DFT-PBEsol predicts that the V_Ta[0] defect in ordered LiTa0.5Nb0.5O3 (space group R3, no. 146) (40-atom supercell) has a mean outward NN displacement Δr around the defect of 0.301 Å and a maximum host-atom displacement of 0.635 Å.
PBE+D3(BJ) gives the V_Mo[0] defect (next to 2 S and 4 Se) in ordered W0.5Mo0.5SSe (space group Pm, no. 6) (24-atom supercell) a mean outward NN displacement Δr around the defect of -0.025 Å and a maximum host-atom displacement of 0.396 Å.
DFT-PBE gives the In_Sb[0] defect in InSb (space group P3m1, no. 156) (36-atom supercell) a mean outward NN displacement Δr around the defect of -0.011 Å and a maximum host-atom displacement of 0.079 Å.
PBE+D3(BJ) predicts that a neutral S-on-Pd antisite in Pd3P2S8 (space group P-3m1) (26-atom cell) has a mean outward NN displacement Δr around the defect of 0.048 Å and a maximum host-atom displacement of 0.090 Å.
DFT (r2SCAN) gives the V_Nb[0] defect (5-fold site) in MoNb3CN2 (space group I4mm, no. 107) (35-atom supercell) a mean outward NN displacement Δr around the defect of 0.050 Å and a maximum host-atom displacement of 0.109 Å.
DFT-PBE predicts that the V_Si[0] defect (next to 1 Ge, 4 Si and 5 W) in ordered W0.75Mo0.25Ge0.25Si1.75 (space group I4mm, no. 107) (24-atom supercell) has a mean outward NN displacement Δr around the defect of -0.032 Å and a maximum host-atom displacement of 0.170 Å.
DFT-PBE gives the V_S[0] defect in galena (PbS) (space group Fm-3m, no. 225) (32-atom supercell) a mean outward NN displacement Δr around the defect of -0.051 Å and a maximum host-atom displacement of 0.051 Å.
DFT-PBEsol gives the C_Si[0] defect (site 3 of 3) in 6H-SiC (48-atom supercell) a mean outward NN displacement Δr around the defect of -0.194 Å and a maximum host-atom displacement of 0.221 Å.
DFT-PBEsol predicts that the V_Te[0] defect (next to 1 Pt and 2 Sn) in PtSnTe4 (space group P2/m, no. 10) (24-atom supercell) has a mean outward NN displacement Δr around the defect of 0.031 Å and a maximum host-atom displacement of 0.349 Å.
DFT-PBEsol gives the V_O[0] defect (site 1 of 4) in ordered Ge0.5Si0.5O2 (space group P21, no. 4) (24-atom supercell) a mean outward NN displacement Δr around the defect of -0.311 Å and a maximum host-atom displacement of 0.813 Å.
DFT (r2SCAN) gives the V_Zn[0] defect (site 2 of 4) in Zn2MgO3 (space group P3m1, no. 156) (36-atom supercell) a mean outward NN displacement Δr around the defect of 0.287 Å and a maximum host-atom displacement of 0.315 Å.
DFT-PBEsol predicts that the V_Al[0] defect (site 1 of 3) in Al5GaAs6 (space group Pmm2, no. 25) (24-atom supercell) has a mean outward NN displacement Δr around the defect of -0.172 Å and a maximum host-atom displacement of 0.288 Å.
DFT-PBE gives the V_Ru[0] defect in Ru2TaTi (space group Fm-3m, no. 225) (32-atom supercell) a mean outward NN displacement Δr around the defect of -0.082 Å and a maximum host-atom displacement of 0.093 Å.
DFT-PBE predicts that the V_N[0] defect (site 8 of 8) in ordered In0.25Ga0.125Al0.625N (space group P3m1, no. 156) (48-atom supercell) has a mean outward NN displacement Δr around the defect of 0.096 Å and a maximum host-atom displacement of 0.313 Å.
DFT-PBE gives a neutral Si vacancy (site 5 of 5) in Ge3Si5 (space group R3m) (32-atom cell) a mean outward NN displacement Δr around the defect of 0.041 Å and a maximum host-atom displacement of 0.455 Å.
PBE+D3(BJ) predicts that the Te_S[0] defect in HfSTe (space group P-6m2, no. 187) (24-atom supercell) has a mean outward NN displacement Δr around the defect of 0.130 Å and a maximum host-atom displacement of 0.157 Å.
DFT-PBEsol gives the V_Ti[0] defect (site 1 of 3) in ordered Hf0.25Ti0.75O2 (space group P2, no. 3) (24-atom supercell) a mean outward NN displacement Δr around the defect of 0.194 Å and a maximum host-atom displacement of 0.390 Å.
PBE+D3(BJ) predicts that the V_Te[0] defect in InTe (space group P63/mmc, no. 194) (32-atom supercell) has a mean outward NN displacement Δr around the defect of -0.348 Å and a maximum host-atom displacement of 0.359 Å.
DFT-PBEsol gives the V_Sr[0] defect (site 2 of 2) in Fe2CuSr3O6 (space group P4/mmm, no. 123) (48-atom supercell) a mean outward NN displacement Δr around the defect of 0.104 Å and a maximum host-atom displacement of 0.189 Å.
DFT (r2SCAN) gives the V_Sc[0] defect in half-Heusler PdScSb (24-atom supercell) a mean outward NN displacement Δr around the defect of 0.049 Å and a maximum host-atom displacement of 0.049 Å.
DFT (r2SCAN) gives a neutral Yb vacancy in NaYbS2 (space group R-3m) (28-atom cell) a mean outward NN displacement Δr around the defect of 0.062 Å and a maximum host-atom displacement of 0.098 Å.
DFT-PBEsol predicts that a neutral Ti vacancy in Cu4TiP2As2 (space group P4/mmm) (36-atom cell) has a mean outward NN displacement Δr around the defect of -0.071 Å and a maximum host-atom displacement of 1.054 Å.
DFT (LDA) gives a neutral Al vacancy (next to 6 Al, 3 Ni and 3 Pd) in PdNiAl3 (space group P3m1) (30-atom cell) a mean outward NN displacement Δr around the defect of -0.032 Å and a maximum host-atom displacement of 0.131 Å.
DFT-PBE predicts that the Mg_Ge[0] defect in TiMg2GeO6 (space group R3, no. 146) (40-atom supercell) has a mean outward NN displacement Δr around the defect of 0.137 Å and a maximum host-atom displacement of 0.175 Å.
DFT-PBEsol predicts that the V_Cd[0] defect (site 1 of 3) in ordered Cd0.5Hg0.5Te (space group Cm, no. 8) (36-atom supercell) has a mean outward NN displacement Δr around the defect of -0.304 Å and a maximum host-atom displacement of 0.343 Å.
r2SCAN+rVV10 gives a neutral Te vacancy (next to 3 Mo) in WMoSe2Te2 (space group P3m1) (24-atom cell) a mean outward NN displacement Δr around the defect of -0.054 Å and a maximum host-atom displacement of 0.081 Å.
DFT-PBEsol predicts that the V_Cu[0] defect (next to 8 Cu and 4 P) in ordered Cu3P0.5As0.5 (space group P4/mmm, no. 123) (32-atom supercell) has a mean outward NN displacement Δr around the defect of -0.055 Å and a maximum host-atom displacement of 0.100 Å.
DFT (r2SCAN) gives the V_Mo[0] defect in MoNbC2 (space group Pmm2, no. 25) (32-atom supercell) a mean outward NN displacement Δr around the defect of 0.183 Å and a maximum host-atom displacement of 0.213 Å.
DFT-PBE predicts that the V_Cd[0] defect in MnCdO2 (space group C2/m, no. 12) (32-atom supercell) has a mean outward NN displacement Δr around the defect of 0.265 Å and a maximum host-atom displacement of 0.356 Å.
DFT-PBEsol predicts that a neutral Al vacancy in Cu2ScAlO4 (space group P2/m) (32-atom cell) has a mean outward NN displacement Δr around the defect of 0.333 Å and a maximum host-atom displacement of 0.390 Å.
DFT (r2SCAN) predicts that the V_Mg[0] defect (site 2 of 2) in ordered Mg0.75Cd0.25F2 (space group P2/m, no. 10) (24-atom supercell) has a mean outward NN displacement Δr around the defect of 0.180 Å and a maximum host-atom displacement of 0.363 Å.
DFT-PBE predicts that the V_O[0] defect (site 2 of 2) in ordered Ga0.5Al1.5O3 (space group R3, no. 146) (40-atom supercell) has a mean outward NN displacement Δr around the defect of -0.026 Å and a maximum host-atom displacement of 0.202 Å.